Simulation summary

When La-doped layered hexagonal GaN (8.33% of cation sites, layers held flat) (clamped to the wurtzite phase's (0001) plane at -2% biaxial strain, one quasi-random Ga44La4N48 cell) is calculated with r2SCAN+rVV10 (remark: not checked against measurements), the unit-cell dimension a is 3.183 Å and the cell length c is 5.830 Å.

When a (001) superlattice of rock-salt MgO and BeO (2 and 2 cation planes in turn, stress-free, space group P4/nmm, pseudocubic axes a ≤ b) is calculated with LDA (remark: not checked against measurements; the rock-salt cell is probably only metastable; the structure is a saddle, not a minimum), the length of lattice vector a is 4.012 Å, the unit cell parameter b is 4.012 Å, the unit-cell dimension c is 3.768 Å and the V_cell/Z is 15.16 Å^3.

We ran r2SCAN on orthorhombic Pca2_1 Hf0.5Zr0.5O2 with Gd and Ga on 6.25% and 6.25% of the cation sites and compensating V_O on 3.12% of the O sites (stress-free, one quasi-random Hf14Zr14Gd2Ga2O62 cell) (remark: not checked against measurements) and found that its unit-cell dimension a is 5.261 Å, its b-axis lattice parameter is 5.079 Å and its cell length c is 5.093 Å.

We ran PBEsol on wurtzite ZnO with Li on 4.17% of the cation sites and Al on 4.17% of the cation sites (stress-free, one quasi-random Zn44Li2Al2O48 cell) (remark: not checked against measurements) and found that its unit-cell dimension a is 3.218 Å and its cell length c is 5.191 Å.

We ran PBEsol on Sc-doped layered hexagonal AlN (25% of cation sites, layers held flat) (stress-free, one quasi-random Al36Sc12N48 cell) and found that its unit-cell dimension a is 3.401 Å and its cell length c is 4.241 Å.

We ran HSE06 on polar orthorhombic (Pca21) HfO2 with Y on 6.25% of the cation sites and Ta on 6.25% of the cation sites (stress-free, one quasi-random Hf28Y2Ta2O64 cell) (remark: not checked against measurements) and found that its unit-cell dimension a is 5.252 Å, its b-axis lattice parameter is 5.045 Å and its cell length c is 5.072 Å.

When polar orthorhombic (Pca21) HfO2 with La on 12.5% of the cation sites and compensating vacancies on 3.12% of the O sites ((001) film at -2% biaxial strain, one quasi-random Hf28La4O62 cell) is calculated with r2SCAN (remark: not checked against measurements; the polar phase is strongly distorted), the unit-cell dimension a is 5.184 Å, the b-axis lattice parameter is 5.005 Å and the cell length c is 5.231 Å.

We ran r2SCAN on orthorhombic Pca2_1 HfO2 with Y and Sc on 6.25% and 6.25% of the cation sites and compensating V_O on 3.12% of the O sites (stress-free, one quasi-random Hf28Y2Sc2O62 cell) (remark: not checked against measurements) and found that its unit-cell dimension a is 5.248 Å, its b-axis lattice parameter is 5.045 Å and its cell length c is 5.100 Å.

We ran LDA on gallium-doped wurtzite Al0.67Sc0.33N (8.33% of cation sites) ((0001) film at +3% biaxial strain, one quasi-random Al28Sc16Ga4N48 cell) (remark: not checked against measurements) and found that its unit-cell dimension a is 3.345 Å and its cell length c is 4.696 Å.

When rock salt AlN with Mg on 33.3% of the cation sites and Ta on 16.7% of the cation sites (stress-free, one quasi-random Al24Mg16Ta8N48 cell) is calculated with LDA (remark: not checked against measurements), the unit-cell dimension a is 4.181 Å.

When orthorhombic Pca2_1 Hf0.5Zr0.5O2 with Gd and Sc on 3.12% and 3.12% of the cation sites and compensating V_O on 1.56% of the O sites (stress-free, one quasi-random Hf15Zr15GdScO63 cell) is calculated with LDA (remark: not checked against measurements), the unit-cell dimension a is 5.197 Å, the b-axis lattice parameter is 5.004 Å and the cell length c is 5.034 Å.

When LaAg2 (Imma, #74) (axes a < b < c) is calculated with r2SCAN, the length of lattice vector a is 4.836 Å, the unit-cell parameter b is 7.343 Å and the cell length c is 8.233 Å.